When VFePd6 (P4/mmm) is calculated with r²SCAN, the formation energy is -0.22 eV per atom.
We ran r²SCAN on Sc2Ir (Fd-3m) and found that its formation energy is -0.80 eV per atom.
We ran r²SCAN on Ba4SrPt (Cmcm) and found that its formation energy is -0.36 eV per atom.
We ran r2SCAN+rVV10 on K2SnTe3 (Cmce) and found that its formation energy is -0.84 eV per atom.
We ran r²SCAN on CsCr5Se8 (C2/m) and found that its formation energy is -0.97 eV per atom.
We ran r²SCAN on Cu3Au2 (C2/m) and found that its formation energy is -0.03 eV per atom.
We ran r²SCAN on Rb2BiSbO4 (C2) and found that its formation energy is -1.55 eV per atom.
We ran r²SCAN on LaBiGeO5 (Pbca) and found that its formation energy is -2.35 eV per atom.